Computed values

fcc Cu [111]-tilt asymmetric GB (0 1 -1)/(-5 8 -3) (38.2°) by DFT (PBEsol) (remark: not checked against measurements) => EGB 1.02 J/m2
alpha-GeTe, interstitial Au by r2SCAN+rVV10 => r_min(Au–Ge), charge state q = +1 2.51 Å
titanium substituting for aluminum at the Σ5 (310)[001] symmetric tilt grain boundary in θ-CuAl2, one solute atom per 0.91 nm² by r2SCAN meta-GGA (remark: not checked against measurements) => energy change on moving the solute from a substitutional site in bulk CuAl2 to the most stable segregation site -0.51 eV
cation-deficient wurtzite Al0.75Sc0.25N with 2.08% of cation sites vacant to compensate Si on 6.25% of cation sites, (0001) film at 0% biaxial strain, one quasi-random Al32Sc12Si3N48 cell, single domain by DFT-LDA (remark: not checked against measurements) => second-order elastic constant C11 318 GPa, second-order elastic constant C12 150 GPa, second-order elastic constant C13 124 GPa, second-order elastic constant C33 222 GPa, second-order elastic constant C44 97 GPa
the gas-phase oxidative addition Ir(MeCp) + CH3OH → IrH(CH3O)(MeCp) by ωB97X-D3(BJ) => entropy of activation at 298 K and 1 bar relative to the separated reactants on the triplet path -168.6 J/(mol K), ZPE correction to ΔH‡ (triplet surface, relative to separated reactants) -6.9 kJ/mol
amorphous SiO2 with 4.1 OH groups/nm², C atom (in a molecule with no bond to the surface; bonded to O and Ru; one of 2 alike) of intact adsorbed RuCpEt(CO)2, coverage 0.69 per nm² by HSE06 ΔSCF on r2SCAN+rVV10 geometries (remark: its lab check passed, but had no case like this; one small patch, and a learned potential made the glass; the surface is metastable, as it has a lower form) => C 1s core-level binding energy (CLBE, from the surface's pre-adsorption vacuum level, aligned to one measured peak) 292.61 eV
GeSi3 in P-4m2, Pd on Si's site, an ordered alloy, on the 1c site with 4 Si neighbours at a mean 2.36 Å by DD-RSH-CAM => r_min(Pd–Si), charge state q = +1 2.36 Å, off-center distance of the Pd dopant, charge state +1 0.07 Å, r_min(Pd–Si), charge state q = 0 2.32 Å, off-center distance of the Pd dopant, charge state 0 0.25 Å, r_min(Pd–Si), charge state q = -1 2.32 Å, off-center distance of the Pd dopant, charge state -1 0.19 Å
perovskite BaZrO3, (001) film at -3% biaxial strain, space group I4/mcm, pseudocubic axes a ≤ b by PBEsol on r2SCAN+rVV10 geometries (remark: this method missed its lab check) => electronic contribution to the permittivity along a 4.95, relative permittivity at optical frequencies for E ∥ b 4.96, ε^∞_cc 4.98
gas-phase dissociative ionization e⁻ + GeCpMe3 → GeMe3 + Cp⁺ + 2 e⁻ by PBE0-D3(BJ)//ωB97X-D3(BJ) (remark: not checked against measurements) => thermochemical threshold at 0 K 10.94 eV
clean ruthenium (0001) surface, bis(2,4-dimethylpentadienyl)ruthenium adsorbed on a full inhibitor layer of acetic acid (bound by AcOH → C2H3O2* + ½ H2; 7.6 per nm²), 1.57 nm² cell by r2SCAN+rVV10 => interatomic distance of the closest molecule–inhibitor hydrogen–hydrogen pair 2.27 Å, precursor Ru height relative to the top of the undisturbed layer (highest heavy atom) 4.6 Å, q_Bader of the adsorbed molecule 0.01 e
amorphous In-Ga-Zn oxide (In:Ga:Zn = 1:2:1), O atom (neighbours Ga at 1.84 Å (which has 3 O), Ga at 1.90 Å (4 O), Ga at 1.92 Å (4 O); 2.83 Å from the defect) at an O vacancy (charge +1; the missing O was bonded to 3 Ga; nearest metals Ga at 1.8 Å, Ga at 1.9 Å, Ga at 2.1 Å, Zn at 2.7 Å and Ga at 3.6 Å) by r2SCAN meta-GGA (remark: a learned potential made the glass; this form is never the stable one in HSE06) => s-projected atomic spin population (PAW sphere) 0.006 electrons, np↑ − np↓ within the atomic PAW sphere 0.056 electrons
Si(110) at 1 ML H coverage (one H on every top-layer Si), reaction Si-H* + Si2H6 → Si-SiH2(SiH3)* + H2, 1.25 nm² cell by optB88-vdW//r2SCAN+rVV10 (remark: not checked against measurements) => adsorbed-product state energy with respect to the isolated reactants -0.34 eV, reaction energy to the fully separated products, referenced to the separated reactants -0.27 eV, product desorption energy 0.07 eV
amorphous InGaZnO4, O atom (of a hydroxyl; neighbours In at 2.09 Å (which has 5 O), Zn at 2.09 Å (4 O), In at 2.27 Å (6 O); H at 1.001 Å; 1.0 Å from the defect) at interstitial H (charge +1; as a hydroxyl; nearest metals In at 2.4 Å, In at 2.7 Å, Zn at 2.8 Å, Ga at 2.8 Å and In at 2.9 Å), 1 eV broadening, energy scale calibrated to ZnO's measured peak by r2SCAN with half a core hole (remark: such values missed their lab check; a learned potential made the glass) => photon energy at which the O K-edge absorption cross section first reaches 0.25 Mb 533.48 eV, O K-edge XAS centroid (528–548 eV) 540.17 eV, energy of the 1st of 3 peaks in the oxygen K-edge X-ray absorption spectrum 536.8 eV, hν at the 2nd of 3 O K-edge absorption maxima 540.4 eV, O K-edge absorption peak energy (3rd of 3 peaks) 546.2 eV
dissociative electron attachment to gas-phase B(SH)3 forming SH⁻ and B(SH)2 by B2GP-PLYP-D3(BJ)//ωB97X-D3(BJ) (remark: not checked against measurements) => thermochemical threshold at 0 K 2.07 eV
N DB with three Ga back bonds near the Si3N4/GaN interfaces on the polar faces, 1.1 Å into the GaN from interface 2, the N face, (000-1), of GaN against Si3N4 by HSE06 hybrid DFT (remark: one site in one model; shallow levels aren't counted) => charge state with minimum formation energy at the GaN VBM 0.00 e, stable charge state at the CBM of GaN -1 e
F substituting for O at the 180° domain wall on (010) in ferroelectric orthorhombic (Pca2_1) HfO2, with the tetragonal pattern reversed and the polar layers in register, which is locally Pbca, charge +1, defect at (0.25, 0.25, 0.25) of the non-polar parent's cell, 4-fold O site, one defect per 53 Å² of wall by LDA on r2SCAN+rVV10 geometries (remark: not checked against measurements; uncorrected for its images' field, which can attract the wall) => defect binding energy at the domain wall, where positive values favour binding 0.000 eV, unsigned energy difference of the defect between the two domains 0.000 eV
Bi substituting for Al at the Σ7 (321)[-111] symmetric tilt grain boundary in fcc Al, one Bi atom per 0.30 nm² of boundary, pulled along its normal at 0 K with the lateral lattice held, 52-site bicrystal 4.9 Å across at its narrowest with boundaries 14 Å apart by DFT (PBEsol) (remark: not checked against measurements) => last normal stress before it first gives way 6.0 GPa
elementary step CH2NH2* → CHNH2* + H* at the Hf/N-terminated (100) surface of HfN by rev-vdW-DF2 (remark: not checked against measurements; the program warned about an electronic state) => energy of reaction with all species adsorbed separately 1.09 eV
gas-phase ion-pair formation e⁻ + SnMeI → SnMe⁺ + I⁻ + e⁻ by CCSD(T)//ωB97X-D3(BJ) (remark: not checked against measurements) => thermochemical threshold at 0 K 6.58 eV
cleavage of the Si–N bond by H3PO4 in water for the Si(CH3)(OH)2-NHSiH3 cluster model of SiCN, 3 further explicit waters, etchant at 1 mol/L, associative path by r2SCAN-D4/SMD//B3LYP-D4 (remark: this method missed its lab check) => Gibbs free energy of the reactant complex relative to the separated reactants at 25 °C 9.8 kJ/mol, ΔG of TS1 for Si-O bond formation at 25 °C with respect to the separate reactants 38.6 kJ/mol, relative Gibbs energy of the intermediate adduct (25 °C, separated reactants taken as zero) 3.8 kJ/mol, ΔG(isolated reactants → transition state 2) for cleavage of the Si–N bond at 25 °C 5.5 kJ/mol, product-complex free energy at 25 °C, referenced to the free reactants -44.9 kJ/mol
4H-SiC(0001), with one OH on each top Si atom, after replacing 3.1 OH per nm² by F, removal of one surface atom as SiF(g), 0.98 nm² cell by rev-vdW-DF2//r2SCAN+rVV10 (remark: not checked against measurements; an upper bound; on the hexagonally stacked one of this polytype's two terraces; the starting surface has a lower form) => energy of removal at the most favourable site found, using surface ligands where any are needed 9.32 eV
amorphous mixed oxide of indium, gallium and zinc in the atomic proportions 1:3:2, O atom (bonded to 1 In, 1 Ga and 1 Zn; 3.67 Å from the defect) at an O vacancy (charge 0; the missing O was bonded to 1 In, 1 Ga and 1 Zn; nearest metals Ga at 1.4 Å, Zn at 1.6 Å, In at 2.4 Å, Ga at 3.1 Å and In at 3.4 Å) by r2SCAN meta-GGA (remark: such values missed their lab check; a learned potential made the glass) => ¹⁷O quadrupole coupling constant (C_Q) 5.06 MHz, electric field gradient asymmetry parameter 0.29
orthorhombic HfO2 (Pbcn, nonpolar) with cation substitution levels of 12.5% Gd and 6.25% Ti and a compensating O-site vacancy fraction of 3.12%, stress-free, one quasi-random Hf26Gd4Ti2O62 cell by r2SCAN+rVV10 => effective coordination number (ECN) of O 2.8, average first-shell bond length of O 2.074 Å
adsorbate-free Pt(111), Ru atom (in C8H10O2Ru; bonded to 6 C, and to Pt of the surface) of the adsorbed product of the step Ru(dmbd)(CO)3 → Ru(dmbd)(CO)2* + CO* (dmbd = 2,3-dimethylbutadiene), coverage 0.94 per nm² by r2SCAN+rVV10 (remark: the program warned about the relaxation's electronic state; the product may have lower forms) => min. Ru-C bond distance 2.00 Å, Ru-C bond length (max) 2.26 Å, Ru–Pt bond length to the surface 2.59 Å, height along the surface normal, measured from the adsorbate-free slab's topmost heavy atom 2.2 Å